{"compound": "BaAl2Sb2O7", "space_group": "R32", "method": "GW (G0W0@r2SCAN)", "computed direct band gap [eV]": 5.94, "quasi-particle pole strength at the valence band top": 0.80, "spectral weight of the quasiparticle peak at the CBM": 0.83, "computed SOC-corrected band gap [eV]": 5.68, "computed Eg^dir (with SOC) [eV]": 5.93}
{"compound": "TaOF3", "space_group": "P42/mnm", "method": "r2SCAN+rVV10", "computed direct band gap [eV]": 4.72, "computed SOC-corrected band gap [eV]": 4.53}